- TiRu4Al3 (No. 139), Co atom occupying a Ru lattice site (CoRu), 1 in every 16 substituted: GGA-PBEsol DOS near EF (about ±0.4 eV) 0.667 states/eV per atom
- CaFeNiSi2 (No. 119): SCAN+rVV10 DOS near EF (about ±0.4 eV) 0.469 states/eV per atom
- Nb3Se4 (No. 176): r2SCAN+rVV10 DOS near EF (about ±0.4 eV) 0.427 states/eV per atom
- Ba6PdAg5 (C2/m), neutral Ag vacancy (next to 4 Ag, 8 Ba and 2 Pd), 36-atom cell: WC DOS near EF (about ±0.4 eV) 0.778 states/eV per atom
- Sc3TiFe8 (No. 160): GGA-PBEsol (remark: doubtful) DOS near EF (about ±0.4 eV) 0.873 states/eV per atom, near-EF spin polarization -0.24 %, largest local spin magnetic moment μ_spin 1.664 μ_B
- Sr2FeNiO6 (No. 225), neutral Fe-on-Ni antisite (FeNi), supercell of 40 atoms: vdW-DF (remark: doubtful) DOS near EF (about ±0.4 eV) 0.393 states/eV per atom, near-EF spin polarization -22.48 %, net spin magnetisation per cell 19.68 μ_B
- FeNbF6 (Fm-3m), neutral Fe vacancy, 32-atom cell: r2SCAN+rVV10 (remark: doubtful: the run may have ended in a false, metastable or unconverged electronic or spin state) DOS near EF (about ±0.4 eV) 0.331 states/eV per atom, near-EF spin polarization -99.99 %
- ZrCu6Ga6 (No. 12), neutral vacant Ga site (VGa) (site 1 of 3), supercell of 26 atoms: BEEF-vdW DOS near EF (about ±0.4 eV) 0.355 states/eV per atom
- Ba6Ga2O (No. 14): GGA-PBEsol DOS near EF (about ±0.4 eV) 0.911 states/eV per atom
- Ta5Ti3C8 (No. 160), Nb atom occupying a Ta lattice site (NbTa) (site 3 of 5), with 20% niobium: GGA-PBEsol DOS near EF (about ±0.4 eV) 0.293 states/eV per atom
- ZrNbAlC (No. 187), neutral H at an interstitial site (H_i), supercell of 32 atoms: HSE DOS near EF (about ±0.4 eV) 0.268 states/eV per atom
- Ge3Sb2SeTe5 (No. 8), neutral vacant Te site (VTe) (site 5 of 5), supercell of 33 atoms: rVV10 DOS near EF (about ±0.4 eV) 0.431 states/eV per atom
- HfTiZnGa (I-4m2): GGA-PBEsol DOS near EF (about ±0.4 eV) 0.771 states/eV per atom
- Sc4Hf3TaN8 (No. 166), Zr atom occupying a Hf lattice site (ZrHf), 1 in every 6 substituted: r²SCAN DOS near EF (about ±0.4 eV) 0.253 states/eV per atom
- Zr2Cu2GeSiAs2 (No. 115), neutral vacant Zr site (VZr), supercell of 32 atoms: AM05 DOS near EF (about ±0.4 eV) 0.295 states/eV per atom
- D022 niobium trialuminide (No. 139), Mg atom occupying a Nb lattice site (MgNb), 1 in every 9 substituted: HSE DOS near EF (about ±0.4 eV) 0.146 states/eV per atom
- Pt3In (No. 12): r²SCAN DOS near EF (about ±0.4 eV) 0.589 states/eV per atom
- YPtAs (No. 194), neutral As self-interstitial (As_i), supercell of 36 atoms: GGA-PBEsol DOS near EF (about ±0.4 eV) 0.320 states/eV per atom
- In3GaS4Te2 (No. 8), As atom occupying a S lattice site (AsS) (site 4 of 4), 1 in every 12 substituted: HSEsol DOS near EF (about ±0.4 eV) 0.136 states/eV per atom
- WTiC2 (No. 157), Ta atom occupying a Ti lattice site (TaTi) (3-fold site), 1 in every 9 substituted: HSE DOS near EF (about ±0.4 eV) 0.292 states/eV per atom
- NbSn2S3Se3 (No. 156), Te atom occupying a Se lattice site (TeSe) (site 1 of 3), 1 in every 12 substituted: rVV10 DOS near EF (about ±0.4 eV) 0.291 states/eV per atom
- InCuGa2O4 (No. 2): BEEF-vdW DOS near EF (about ±0.4 eV) 0.106 states/eV per atom
- Ru2Al3 (No. 139), Ag atom occupying an Al lattice site (AgAl) (next to 6 Al and 8 Ru), 1 in every 15 substituted: r²SCAN DOS near EF (about ±0.4 eV) 0.315 states/eV per atom
- Pt5PdTe12 (No. 12): BEEF-vdW DOS near EF (about ±0.4 eV) 0.381 states/eV per atom